First-principles data

* AlNb₂C MAX phase (P6₃/mmc): G₀W₀@r²SCAN lifetime of electrons at 2 eV by G0W0 8.3 fs, inelastic mean free path of electrons at 2 eV by G0W0 3.2 nm, inelastic mean free path of electrons at 5 eV by G0W0 0.8 nm, lifetime of holes at 2 eV by G0W0 9.0 fs, inelastic mean free path of holes at 2 eV by G0W0 2.7 nm
* ordered NiGe₀.₂₅Si₀.₇₅ (P2₁/m), (012)-oriented surface, no spin: r²SCAN work function 4.77 eV
* La-Al compound LaAl (Cmcm): r²SCAN+rVV10 net magnetic moment 0.00 μB/atom
* NiRhGe (nickel rhodium germanide) (Pnma): r²SCAN+rVV10, from the optical spectrum plasma energy of the free electrons 2.74 eV
* LaHf₂F₁₁ (lanthanum hafnium fluoride) (Ibam): the Bethe-Salpeter equation for an X-ray absorption spectrum (on r²SCAN's bands) (remark: at one of F's 4 sites) cross-section at the first peak of the F K edge by the Bethe-Salpeter equation 1.21 Mb
* Er₂NiS (erbium nickel sulfide) (Cmcm): r²SCAN volume 19.9 Å³/atom
* α-AlTi₃C₂: r²SCAN phonon-limited resistivity at 300 K 16.9 μΩ cm; vs lab value: resistivity 35.3 μΩ cm (MAX phase, 300 K, residual resistivity ratio 1.95)
* Sc₄Sb₃S (Cmmm), (201)-oriented surface: GGA-PBEsol work function 4.00 eV
* Ta₄SiC₂ (Cmcm): r²SCAN volume 13.4 Å³/atom
* Sr3Ge2O7 (I4/mmm): HSE calculated band gap 3.38 eV
* Ga₈Se (gallium selenide) (I4/mmm): r²SCAN, for the best-conducting or the mean polarisation energy of the lowest plasmon for the best-conducting or the mean polarisation 13.91 eV
* K₂Cs₂OI₂ (I4/mmm): DD-r²SCANH with spin-orbit coupling excess of the least direct gap over the band gap by DD-r2SCANH 0.00 eV
* orthorhombic Mo₃In₂O₁₂: Meep, on r²SCAN with the gap of HSE06 wire-grid extinction ratio at 193 nm 35.5 dB, wire-grid transmittance at 193 nm 24 %
* SnCrAsO₆ (P4₂nm): r²SCAN+U net magnetic moment 0.00 μB/atom
* Sr-Sn-Bi compound Sr₂SnBi₂ (Immm): r²SCAN+rVV10 spin polarisation of the current, negative for the minority spin 0.00 %, root-mean-square Fermi velocity 7.45 10⁵ m/s, lowest plasma frequency of any direction 1.97 eV, resistivity times mean free path 25.2 10⁻¹⁶ Ω m², resistivity times mean free path, along the best axis 16.4 10⁻¹⁶ Ω m², resistivity times mean free path, along the worst axis 72.4 10⁻¹⁶ Ω m²
* 1T-PtS₂: PBEsol, with HSE06's band energies acoustic phonons' share of the electrons' resistance, to the nearest 5% 50 %, momentum relaxation time of electrons 100 fs, electron mobility from full matrix elements, along the best axis 460 cm²/(V s), size of the Seebeck coefficient with 10¹⁸ electrons per cm³, by that model 460 μV/K, electrons' density-of-states mass on HSE06's bands 1.40 mₑ, electron mobility in the basal plane 460 cm²/(V s)
* MnPt₂Se₆ (manganese platinum selenide) (P-31m): r²SCAN gain of a spin spiral over the lowest collinear order 1.2 meV per magnetic atom, twist of the spin spiral 387 ° per nm, period of the spin spiral 9 Å, angle from collinear of the spiral's nearest spins that turn 48 °
* Cu2InAlTeS3 (P1): r²SCAN volume 21.7 Å³/atom
* ordered Mg₀.₄Hg₀.₂Zn₀.₄Se (Cmc2₁): r²SCAN+rVV10 bulk modulus 57 GPa
* melilite-type V₂CoK₂O₇, temperature: 100: Boltzmann equation in r²SCAN+U mean width of the phonons, as a share of their frequency, at 100 K by the Boltzmann equation in r2SCAN+U 1.80 %, share of the lattice thermal conductivity that is tunnelling between modes at 100 K by the Boltzmann equation in r2SCAN+U 8.33 %
* HfW7 (Im-3m): r²SCAN volume 16.3 Å³/atom
* BiMnAlO₅ (bismuth manganese aluminum oxide) (Pbam), (100)-oriented surface: r²SCAN+U surface energy 1.01 J/m2
* TaTe₄I (P-1): r²SCAN+rVV10 shear modulus 10 GPa, Young's modulus 27 GPa
* UFe₂Si₂ (uranium iron silicide) (I4/mmm): r²SCAN width of the hyperbolic range of photon energy 0.00 eV, chroma C* 5, lightness L* 76, redness a* -1, yellowness b* 5, least plasma energy over polarisations 3.31 eV
* Cu₂BeSnTe₄ (copper beryllium tin telluride) (I-4): r²SCANh formation energy -0.29 eV/atom
* Bi₃Se₂S₂ (C2/m): r²SCAN+rVV10 density 6.86 g/cm³, energy above competing phases 133 meV/atom, cohesive energy 3.01 eV/atom, states at Fermi level 0.38 per eV per atom
* CdCu₂SiTe₂Se₂ (Fmm2), temperature: 600, carriers: electrons, doping: 19: r²SCAN's bands with HSE06's correction to the gap (with spin-orbit coupling) calculated band gap with spin-orbit coupling 1.08 eV
* MgBe₂As₂ (magnesium beryllium arsenide) (P-3m1): r²SCAN bulk modulus 82 GPa
* SrPbTi₂O₆ (strontium lead titanium oxide) (P4/mmm): r²SCAN net magnetic moment 0.00 μB/atom
* delafossite RhPdO₂: r²SCAN (remark: without scattering by electrons; metallic, and in good metals electrons carry most of the heat; the lattice part leaves out scattering by electrons, so may be too high) electronic thermal conductivity by Wiedemann Franz at 300 K 54.00 W/(m K), lattice thermal conductivity along a at 300 K by the Boltzmann equation in r2SCAN 80.36 W/(m K), lattice thermal conductivity along b at 300 K by the Boltzmann equation in r2SCAN 80.36 W/(m K), lattice thermal conductivity along c at 300 K by the Boltzmann equation in r2SCAN 80.98 W/(m K), mean lattice thermal conductivity with one isotope of each element at 300 K by the Boltzmann equation in r2SCAN 85.55 W/(m K), lattice thermal conductivity in its best direction at 300 K by the Boltzmann equation in r2SCAN 80.98 W/(m K)
* Th-In compound Th₃In (Pm-3m), (221)-oriented surface: r²SCAN+rVV10 work function 3.45 eV
* rock-salt CaO: r²SCAN+U net magnetic moment 0.00 μB/atom